First-principles data

## AgZnNbO4 (space group I-4), +0.75% biaxial strain in the (001) plane
HSE06 results
mean atomic volume: 17.0 Å^3/atom